First-principles data

formula	functional	remark	reaction energy with each species adsorbed separately [eV]
surface step NH3* + O* → NH2* + OH* on the Al/Cu-terminated (001) surface of η2-CuAl, indexed with b < c < a	r2SCAN+rVV10//rev-vdW-DF2	not checked against measurements	-0.28
Rh(CH2CHCH2)3* + H* → Rh(CH2CHCH2)2* + CH3CHCH2* on Rh(111)	r2SCAN+rVV10//rev-vdW-DF2	this method puts whole depositions too far uphill; the slab's lower magnetic state isn't used	-1.71
CCHCO(a) → CCHC(a) + O(a) on the Ir(100) facet	optB88-vdW//rev-vdW-DF2	not checked against measurements	0.69